Au7AgGa2Sb2 (I4/mmm), neutral point defect V_{Au} (10-fold site), supercell size: 24 atoms | hybrid DFT (HSE06) | DOS near E_F (about ±0.4 eV) 0.330 states/eV per atom
AuAlSe2 (I-42d) | TASK | electron effective mass m* 0.15 m_0
Ti4NiC2 (Cmcm), point defect Mn_{Ni}, site fraction 1/6 | DFT (r2SCAN) | DOS near E_F (about ±0.4 eV) 0.542 states/eV per atom
Sc5Ag4Cd (P4/mmm) | DFT (r2SCAN) | DOS near E_F (about ±0.4 eV) 0.838 states/eV per atom
Zr2AuAg (P4mm), (110) surface plane, 4.9 Å thick | hybrid DFT (HSE06) | vacuum work function 4.0 eV
Sc3RhAl3Sn2 (P-62m), (10-10) surface, 6.0 Å film | r2SCAN+D3(BJ)+SOC | DOS near E_F (about ±0.2 eV) 0.587 states/eV per atom
HgZnSe2 (Pna21), (100) surface, 10.7 Å film | hybrid DFT (HSE06) | ionisation energy 6.0 eV
Ge3SeTe2 (P3m1), (11-20) surface plane, 10.2 Å thick | DFT (r2SCAN) | electron affinity χ 4.1 eV
WMo2Se3Te3, neutral point defect Te_{Se} (next to 3 Mo) in a sheet, supercell size: 27 atoms | mTASK (remark: doubtful) | ionisation energy 4.7 eV
RuCo2Al (Fm-3m) | DFT (PBEsol) | formation energy from the elements -0.1 eV atom⁻¹
Fr2NaAlCl6 (Fm-3m) | hybrid DFT (HSE06) | calculated smallest direct gap 5.386 eV
CoPt2Pd (R-3m) | PBEsol+DMFT | largest long-lived d-shell local moment in the paramagnetic state 1.528 μB | largest unscreened (instantaneous) d-shell local moment 1.894 μB | mass enhancement m*/m 2.608
Cr9Li2Si16 (P1), dopants on nearby sites | DFT (LDA) (remark: doubtful: it includes the strain energy of another functional's geometry) | pair interaction energy (negative = attractive) 0.541 eV
Mg2YAu2 (I4/mmm), (100) surface, 4.0 Å film | DFT (PBEsol) | vacuum work function 3.7 eV
A15 W3Si | PET-OMat-S (machine-learned potential) | V/N 15 Å³ per atom
BaSb2P (C2/m), neutral point defect V_{Ba}, supercell size: 32 atoms | vdW-DF2 | calculated highest occupied to lowest unoccupied eigenvalue gap 0.000 eV